Relaxed structures from a DFT study of Ga on Si's site near the interface of Si3N4 on the polar faces of Al0.25Ga0.75N

They can include metastable forms and reference structures, such as a clean host or a free molecule. Learned potentials proposed many of the starting structures, and made any amorphous part.

A periodic cell (Al40Ga111H42N292Si99, charge -3), relaxed in HSE06:
584
Lattice="11.0371 11.4701 0 -11.9201 11.4701 0 -0.3003 -0.2072 23.7841" pbc="T T T"
H -4.261 10.326 0.012
H 7.284 10.257 0.02
N -1.743 12.645 0.467
N 9.725 12.643 0.501
N -0.424 18.09 0.544
N -2.352 4.36 0.716
N 4.269 11.032 0.74
N -2.753 15.866 0.672
N -7.185 11.069 0.758
N 6.511 13.42 0.833
N 3.357 14.149 0.848
N -8.123 14.176 0.847
N 0.29 14.975 0.837
N -5.834 16.485 0.8
N 5.606 16.477 0.815
N 1.656 20.354 0.847
N -1.383 21.134 0.838
N 0.704 3.438 0.881
N -0.136 6.576 0.9
N -6.279 8.028 0.924
N 5.213 8.011 0.92
N 2.062 8.851 0.905
N -0.97 9.642 0.885
N -4.962 13.455 0.873
N -3.637 18.821 0.931
N -3.231 7.355 0.969
N -4.042 10.409 0.997
N 7.44 10.389 1.008
N 1.16 11.849 0.984
N -10.304 11.863 0.965
N 2.63 17.256 0.998
N 3.045 5.795 1.129
Ga 8.272 13.934 1.24
Ga -3.196 13.951 1.215
Al -2.262 10.953 1.316
Al 9.22 10.952 1.32
Al -0.064 13.126 1.348
Ga -1.802 19.311 1.335
Al 0.372 1.641 1.372
Al 0.791 10.148 1.441
Ga -5.408 11.737 1.419
Ga 6.057 11.706 1.407
Ga 2.895 12.323 1.424
Ga -8.574 12.354 1.417
Ga 5.212 14.637 1.408
Ga -6.276 14.66 1.418
Ga -0.986 16.326 1.388
Ga 1.321 18.508 1.376
Al 0.373 21.641 1.423
Ga 2.507 4.054 1.47
Ga -0.581 4.769 1.489
Ga -3.673 5.541 1.469
Al 4.739 6.241 1.478
Ga 1.697 7.022 1.468
Ga -1.433 7.858 1.495
Ga -4.538 8.624 1.54
Ga 6.955 8.603 1.547
Ga -7.606 9.332 1.483
Ga 3.844 9.287 1.474
Ga 2.111 15.536 1.462
Ga -4.094 17.016 1.455
Al 4.295 17.724 1.473
N -2.284 10.929 3.245
N 9.198 10.914 3.244
N 0.331 1.715 3.302
N -0.108 13.215 3.273
N -3.142 13.979 3.252
N 8.318 13.956 3.273
N -0.972 16.306 3.309
N -1.84 19.296 3.3
N 0.396 21.524 3.335
N 2.538 4.015 3.436
N -0.555 4.788 3.402
N -3.682 5.526 3.402
N 4.821 6.316 3.402
N -1.439 7.841 3.423
N -7.608 9.311 3.418
N 3.868 9.299 3.417
N 0.823 10.06 3.36
N 6.055 11.646 3.368
N -5.418 11.659 3.379
N -8.448 12.405 3.382
N 3.031 12.401 3.381
N -6.288 14.784 3.382
N 5.192 14.771 3.374
N 2.112 15.505 3.414
N -4.105 17.002 3.382
N 4.36 17.787 3.395
N 1.268 18.57 3.38
N 1.689 7.095 3.461
N -4.567 8.603 3.459
N 6.925 8.594 3.458
Al 3.018 5.802 3.896
Ga -10.251 11.894 3.915
Ga 1.22 11.902 3.905
Ga -1.848 12.704 3.936
Ga -4.94 13.473 3.907
Ga 6.528 13.455 3.922
Al 2.576 17.283 3.916
Ga -1.397 21.102 3.931
Ga 0.777 3.478 4
Ga -2.319 4.251 3.989
Ga -0.079 6.572 4.029
Ga -3.208 7.324 4.021
Al -6.294 8.07 4.017
Al 5.191 8.064 4.017
Al 2.11 8.839 4.014
Ga -0.967 9.649 3.969
Ga -4.054 10.422 3.97
Ga 7.427 10.415 3.967
Ga -7.156 11.13 4.032
Ga 4.319 11.116 4.029
Ga 9.627 12.688 3.951
Ga -8.044 14.205 3.994
Ga 3.437 14.201 3.988
Ga 0.339 14.977 3.961
Ga -2.73 15.742 3.951
Al -5.845 16.513 3.985
Al 5.618 16.505 3.986
Ga -0.496 18.065 3.992
Ga -3.61 18.797 3.981
Al 1.677 20.31 3.997
N 2.99 5.822 5.849
N -2.257 4.279 5.937
N -6.309 8.118 5.9
N 5.178 8.121 5.899
N 2.151 8.848 5.915
N -0.964 9.649 5.914
N -4.075 10.443 5.926
N 7.406 10.444 5.925
N -10.239 11.912 5.897
N 1.236 11.926 5.889
N -1.84 12.69 5.893
N 9.637 12.68 5.909
N -4.944 13.417 5.895
N 6.525 13.412 5.906
N -8.037 14.202 5.941
N 3.435 14.208 5.934
N 0.316 15.007 5.92
N -2.68 15.764 5.905
N -5.82 16.503 5.87
N 5.64 16.497 5.873
N 2.538 17.301 5.851
N -0.489 18.02 5.946
N -3.599 18.823 5.92
N 1.707 20.309 5.901
N -1.401 21.109 5.887
N 0.759 3.519 5.954
N -0.059 6.539 5.981
N -3.181 7.345 5.952
N -7.125 11.115 5.988
N 4.353 11.118 5.986
Ga 2.558 4.037 6.522
Al -0.516 4.779 6.537
Ga -3.633 5.539 6.516
Ga 4.758 6.307 6.508
Al 1.709 7.076 6.476
Ga -1.391 7.863 6.538
Ga -4.53 8.638 6.516
Ga 6.96 8.635 6.505
Al -7.602 9.355 6.525
Al 3.882 9.356 6.523
Ga -10.662 10.132 6.548
Ga 0.816 10.143 6.546
Ga -2.291 10.915 6.546
Ga 9.194 10.902 6.548
Al -5.388 11.676 6.526
Al 6.09 11.671 6.533
Ga -0.073 13.201 6.548
Ga 8.298 13.947 6.523
Ga -3.174 13.962 6.505
Ga -6.262 14.716 6.526
Ga 5.208 14.713 6.536
Ga 2.111 15.51 6.52
Al -0.951 16.264 6.524
Ga -4.058 17.02 6.5
Ga 4.312 17.778 6.519
Al 1.265 18.553 6.49
Ga -1.822 19.334 6.536
Ga 0.37 1.715 6.566
Ga -8.481 12.419 6.563
Ga 2.996 12.423 6.558
N -0.496 4.774 8.431
N -3.666 5.54 8.447
N 1.723 7.086 8.369
N -7.567 9.32 8.415
N 3.923 9.328 8.411
N -5.393 11.683 8.432
N 6.09 11.684 8.44
N -3.172 13.973 8.448
N -0.937 16.259 8.419
N -4.101 17.024 8.438
N 1.276 18.558 8.382
N 0.41 1.685 8.535
N -2.731 2.49 8.463
N 2.61 3.999 8.485
N -6.663 6.307 8.481
N 4.824 6.312 8.47
N -1.389 7.905 8.478
N -4.548 8.622 8.458
N 6.941 8.625 8.451
N -10.641 10.178 8.521
N 0.836 10.191 8.512
N -2.284 10.918 8.493
N 9.204 10.906 8.502
N -8.504 12.46 8.524
N 2.975 12.469 8.521
N -0.037 13.172 8.518
N 5.18 14.748 8.498
N -6.292 14.752 8.485
N 2.16 15.473 8.483
N -1.822 19.377 8.478
Ga -2.29 4.3 9.034
Ga -0.045 6.596 9.005
Ga -3.181 7.348 9.015
Al -6.268 8.083 9.034
Al 5.22 8.084 9.024
Ga -2.729 15.779 9.026
Ga -0.488 18.07 9.028
Ga -3.614 18.829 9.02
Ga -1.398 1.229 9.116
Ga 0.844 3.503 9.129
Al -5.382 5.026 9.063
Ga 3.021 5.81 9.079
Ga -9.332 8.849 9.114
Ga 2.149 8.852 9.08
Ga -4.063 10.405 9.086
Ga 7.421 10.406 9.093
Ga -7.174 11.125 9.064
Ga 4.305 11.133 9.062
Al 1.265 11.926 9.149
Ga -1.844 12.707 9.102
Ga -4.946 13.467 9.085
Ga 6.533 13.468 9.101
Al -8.021 14.217 9.093
Al 3.447 14.225 9.106
Ga 0.392 14.985 9.129
Al -5.822 16.5 9.051
Ga 2.57 17.28 9.095
Ga -0.933 9.694 9.172
Al -10.207 11.911 9.165
Ga -1.367 21.159 9.198
N -0.015 6.642 10.924
N -3.146 7.366 10.917
N -6.271 8.08 10.917
N 5.217 8.086 10.909
N -2.729 15.792 10.947
N -5.798 16.473 10.948
N -3.581 18.859 10.928
N -2.279 4.311 10.951
N -5.349 5 10.957
N 2.974 5.847 11.024
N 2.185 8.813 11.035
N -4.049 10.405 11.043
N -7.209 11.039 11.001
N 4.27 11.057 11.001
N -1.86 12.773 11.04
N -4.879 13.453 11.05
N -8.001 14.221 10.984
N 3.457 14.24 11.005
N 2.518 17.314 11.04
N -0.464 18.116 10.951
N -1.407 1.299 11.055
N 0.837 3.489 11.125
N -9.3 8.801 11.08
N 7.434 10.419 11.057
N -10.23 11.911 11.078
N 1.234 11.935 11.056
N 6.602 13.464 11.07
N 0.372 14.975 11.124
N -0.931 9.761 11.176
N -1.361 21.226 11.214
Ga -0.5 4.861 11.506
Ga -0.959 16.342 11.532
Al 0.364 1.7 11.641
Al -2.681 2.587 11.596
Ga -3.608 5.608 11.607
Ga -6.698 6.272 11.565
Ga 4.783 6.279 11.571
Al 1.674 7.084 11.634
Ga -1.389 7.903 11.562
Ga -4.496 8.587 11.563
Ga 6.98 8.604 11.571
Al -7.55 9.261 11.608
Al 3.928 9.274 11.572
Ga -5.451 11.639 11.584
Ga 6.026 11.653 11.592
Al -0.096 13.184 11.631
Al -3.137 14.057 11.571
Ga -6.247 14.695 11.632
Ga 5.223 14.704 11.636
Ga -4.065 17.097 11.581
Ga -1.825 19.374 11.612
Ga -8.443 12.43 11.702
Ga 3.018 12.437 11.703
Al 1.221 18.542 11.686
Ga 2.635 4.053 11.757
Ga 0.935 10.125 11.803
Ga -2.351 11.032 11.753
Ga 9.141 11.036 11.769
Ga 2.157 15.532 11.79
Ga -10.528 10.115 11.876
H 0.261 1.459 13.213
H -0.224 12.99 13.206
H -8.248 12.58 13.272
H 3.195 12.577 13.271
N -2.482 2.967 13.396
N -0.645 5.215 13.412
N -1.496 7.831 13.442
N -4.49 8.251 13.438
N -5.794 11.521 13.411
N 5.698 11.564 13.428
N -2.987 14.44 13.372
N -3.37 5.749 13.522
N -6.467 6.106 13.456
N 5.028 6.137 13.472
N 1.398 7.216 13.49
N 6.975 8.302 13.462
N 4.063 8.736 13.516
N -1.139 16.69 13.451
N -3.854 17.258 13.49
N -1.94 19.299 13.502
N 3.058 4.254 13.603
N -7.409 8.685 13.551
N 0.936 18.633 13.557
N 1.553 9.906 13.707
N -6.285 14.622 13.73
N 5.141 14.64 13.748
N 2.491 15.78 13.662
H 0.033 4.563 13.848
N -9.878 9.832 13.807
N -2.881 11.492 13.773
N 8.636 11.502 13.803
H 4.276 9.668 13.905
H -5.304 14.852 13.915
H 6.105 14.934 13.941
H -0.479 16.026 13.889
Si -2.779 16.058 13.93
Si -2.258 4.578 13.968
Si -0.21 6.868 14.037
Si -3.068 7.404 14.005
Si -5.978 7.611 14.049
H -7.211 9.615 13.952
Si -3.534 18.896 14.017
Si 5.483 7.652 14.055
Si -0.672 18.325 14.134
H 0.523 2.654 14.221
Si 2.368 8.428 14.244
Si -7.296 16.134 14.231
Si 4.09 16.143 14.234
H -2.13 11.02 14.345
H -0.008 14.174 14.324
Si 1.954 19.81 14.321
H 9.37 11.001 14.36
Si -4.494 11.192 14.473
Si 7.013 11.245 14.471
Si -6.251 12.836 14.47
Si 5.248 12.888 14.478
Si -3.062 13.211 14.549
Si 8.484 13.233 14.592
N 0.638 3.405 14.908
Si 2.26 3.899 15.05
Si 0.847 10.725 14.962
N 0.088 14.925 15.012
Si -10.532 10.602 15.117
Si 1.712 15.425 15.137
N -4.617 12.856 15.151
N 6.895 12.901 15.157
N 1.074 12.383 15.298
N -0.841 10.741 15.445
N -10.312 12.269 15.4
N -1.198 22.136 15.515
N -2.123 4.33 15.631
N -2.742 15.821 15.595
N -0.376 6.779 15.749
N -2.98 7.837 15.702
N -4.864 10.147 15.737
N -7.193 11.936 15.737
N 4.262 12.042 15.75
N -1.818 13.356 15.743
N -8.476 14.217 15.678
N 2.921 14.277 15.707
N -3.472 19.333 15.72
N -1.268 1.858 15.754
N -5.767 7.645 15.753
N 5.673 7.699 15.78
N 6.645 10.236 15.764
N 2.811 8.207 15.929
N -0.861 18.268 15.882
Si -0.711 3.466 16.038
N 2.09 5.356 16.036
N -8.643 8.033 15.996
Si -1.331 14.973 16.041
N -7.141 16.324 15.983
N 4.234 16.356 15.958
Si -0.019 0.808 16.143
Si -0.535 12.342 16.112
Si -8.795 12.646 16.128
Si 2.576 12.713 16.105
H -2.935 16.6 16.209
H -2.333 5.056 16.306
Si -4.407 8.569 16.288
Si 7.041 8.642 16.292
N 1.476 16.76 16.269
N 1.26 10.152 16.538
Si -1.628 7.528 16.732
Si -7.08 7.928 16.749
Si 4.329 8.017 16.727
N -10.179 9.978 16.736
Si 5.355 10.98 16.746
Si 0.627 5.794 16.8
Si -6.164 10.848 16.755
Si -2.145 19.061 16.782
Si -7.352 14.82 16.868
Si 4.077 14.867 16.86
Si 3.456 5.4 17.029
H -5.424 13.64 16.99
H 6.024 13.669 16.981
Si 0.019 17.241 17.033
Si -0.373 10.229 17.054
Si 2.968 16.906 17.076
Si -0.786 21.668 17.142
Si 2.57 9.463 17.216
N 4.304 9.699 17.258
N -0.016 4.227 17.372
N -7.218 9.578 17.356
Si -8.943 9.152 17.458
N -0.879 15.704 17.487
N -6.207 13.849 17.613
N 5.244 13.904 17.595
H -4.547 6.15 17.734
N -1.115 8.909 17.716
N -0.08 0.315 17.845
N -0.571 11.806 17.809
N -9.107 12.751 17.797
N 2.14 12.862 17.757
H -5.131 17.554 17.786
N -1.634 20.411 17.79
N -1.972 6.366 17.922
N 3.435 4.008 18.007
N 3.832 6.799 18.002
N -4.365 8.765 17.99
N 7.134 8.87 17.99
N -5.045 11.532 17.968
N 6.446 11.684 18.019
N -2.56 17.921 17.981
N 3.596 18.203 17.969
N 0.734 6.814 18.148
N 3.022 15.509 18.065
H -9.726 12.045 18.169
H 1.576 12.127 18.156
N 0.134 18.261 18.446
Si -3.442 5.917 18.701
Si -4.061 10.342 18.7
Si 7.433 10.469 18.715
Si -4.01 17.439 18.745
Si -9.246 14.157 18.772
Si 2.205 14.229 18.798
N -1.458 2.425 18.945
N 2.161 9.191 18.856
Si -1.892 15.36 18.935
H -2.388 2.868 18.972
Si -0.215 3.667 19.032
Si -5.849 12.716 19.002
Si 5.492 12.833 19.02
N -2.255 13.675 18.997
Si -0.721 6.434 19.144
Si 1.954 7.489 19.134
N -9.335 8.858 19.193
Si -1.375 18.019 19.247
Si -1.038 0.801 19.254
N -3.264 4.387 19.275
N -2.436 10.626 19.298
N 9.034 10.773 19.331
Si -1.533 12.139 19.256
H -3.246 13.633 19.3
N -3.567 15.904 19.289
Si -1.279 9.233 19.448
N 1.129 2.69 19.515
Si 6.596 8.229 19.544
Si -1.769 20.836 19.497
Si -4.919 8.123 19.567
Si 3.819 17.79 19.702
Si 4.451 6.356 19.751
N -6.905 11.48 19.819
N 4.564 11.478 19.775
N 0.829 14.526 19.824
Si 1.141 18.769 19.799
N -0.996 16.486 19.938
N -0.213 5.08 19.966
N 4.98 8.024 20.04
N 3.318 13.809 20.002
N -6.348 16.355 19.986
N -3.867 6.926 20.102
N -6.539 7.948 20.115
N -5.046 13.652 20.121
N -8.162 14.001 20.099
N 4.886 16.429 20.116
N 2.091 17.365 20.129
N -4.403 18.414 20.131
N -1.381 7.691 20.152
N -4.808 9.779 20.152
N 6.699 9.855 20.151
N -2.008 19.311 20.188
Si -4.449 4.118 20.34
Si 1.756 10.109 20.295
N 1.704 11.831 20.323
N 5.882 13.993 20.285
Si -4.888 15.304 20.288
N 0.051 9.861 20.375
Si -9.674 10.108 20.44
N -9.668 11.819 20.411
N -0.397 21.399 20.427
Si 0.666 16.155 20.469
N 3.225 5.458 20.563
Si -6.65 9.778 20.65
Si 4.829 9.826 20.595
Si 3.332 12.232 20.636
Si -8.051 12.388 20.652
Si 4.392 14.874 20.652
Si -7.711 15.536 20.697
Si 1.144 1.589 20.876
Si 0.684 13.08 20.898
H -0.767 22.208 20.949
H -0.325 10.616 20.958
N -0.904 12.376 21.002
N -0.463 0.91 21.051
Ga 1.427 5.935 21.066
Si -2.667 7.395 21.299
Si -3.217 18.901 21.337
N 3.174 9.918 21.401
N 0.242 18.853 21.43
H -0.285 19.725 21.388
N -8.282 9.857 21.544
H -4.237 12.418 21.537
H 0.278 8.228 21.705
Si -4.152 10.118 21.746
Si 7.279 10.153 21.769
N -3.52 11.779 21.935
N 7.93 11.797 22.013
N -4.208 4.326 22.104
N -3.144 8.81 22.126
N -4.584 15.669 22.051
N 0.651 7.442 22.218
N 8.214 8.805 22.194
N 5.537 10.182 22.223
N 0.316 16.304 22.192
N -2.403 17.512 22.22
N 1.675 2.404 22.323
N -2.023 6.047 22.349
N -5.895 10.165 22.255
N 3.601 12.403 22.327
H 7.118 12.371 22.254
Si -2.105 12.709 22.349
N 4.014 15.116 22.319
Si -1.652 1.272 22.373
N -1.404 3.036 22.402
H 5.584 6.108 22.417
N -7.807 12.453 22.354
N 1.209 13.764 22.4
N -1.809 14.493 22.378
N -7.451 15.197 22.364
H -6.097 6.144 22.48
Si -0.634 17.711 22.492
N 0.675 4.978 22.602
Si -2.574 4.397 22.707
Si -2.985 15.851 22.665
Si -7.393 10.848 22.778
Si 4.032 10.813 22.762
Si -6.104 16.169 22.819
Si 5.273 16.22 22.838
Si 0.348 3.406 22.903
Si -0.351 6.28 22.907
Si -8.506 13.912 22.895
Si 2.951 13.867 22.905
Si -0.089 14.816 22.89
H -1.336 9.344 23.649
H 1.426 20.138 23.611
H -1.742 20.915 23.6
H -3.496 7.253 23.736
H 4.946 7.832 23.684
H -6.549 7.86 23.688
H 1.698 8.496 23.668
H -3.99 18.752 23.704
